Simulation summary

compound	symmetry	system	theory	remark	surface energy [J/m²]	experiment
BiSbTe4	C2/m	(010) surface, 4.6 Å film	PET-OMAD-S (machine-learned potential)	-	0.27	-
(001)-oriented pyrite-type gold diantimonide surface	-	d_slab = 10.2 Å	MACE-MPA-0 (machine-learned potential)	-	0.35	-
W5Mo2	Fmmm	(100) surface, 7.9 Å film	DFT (PBEsol)	-	4.11	-
(110)-oriented cubic GeCo surface	Pm-3m	d_slab = 10.4 Å	DFT (PBE)	-	0.60	-
(010)-oriented orthorhombic In2GaAsSb2 surface	Imm2	d_slab = 20.2 Å	RPBE	-	0.33	-
(010)-oriented monoclinic MgMnS2 surface	Cm	d_slab = 7.3 Å	SevenNet-0 (machine-learned potential)	not the ground state	0.31	-
(110)-oriented B1 calcium telluride surface	-	d_slab = 6.7 Å	PBE+D3(BJ)	doubtful: it includes the strain energy of another functional's geometry	0.93	-
(100)-oriented tetragonal PbSnSe2 surface	P4/nmm	d_slab = 6.5 Å	DFT (PBE)	-	0.35	-
(11-20)-oriented trigonal Ga2PAs surface	P3m1	d_slab = 7.8 Å	DFT (PBE)	doubtful: it includes the strain energy of another functional's geometry	0.53	-
Pd2GaSb	Pmn21	(100) surface, 7.4 Å film	r2SCAN meta-GGA	doubtful: it includes the strain energy of another functional's geometry	1.02	-
AuAg	Pmmn	(010) surface, 8.1 Å film	PBE+D3(BJ)	doubtful: it includes the strain energy of another functional's geometry	1.53	-
(110)-oriented body-centered cubic gold surface	-	d_slab = 6.9 Å	EAM (force field)	-	1.19	Au (Fm-3m): mean surface energy = 1.41 J/m² (at melting point, in vacuum, zero creep)
CdZnTe2	P3m1	(11-20) surface, 4.4 Å film	PBE+D4	doubtful: it includes the strain energy of another functional's geometry	0.32	-
(010)-oriented monoclinic FeNiB2 surface	P21/m	d_slab = 7.5 Å	DFT (PBEsol)	doubtful	3.29	-
HfO2	P42/nmc	(100) surface, 5.3 Å film	DFT (PBE)	doubtful: it includes the strain energy of another functional's geometry	1.84	-
(001)-oriented clinopyroxene magnesium metagermanate surface	C2/c	d_slab = 10.2 Å	DFT (PBE)	doubtful: it includes the strain energy of another functional's geometry	1.01	-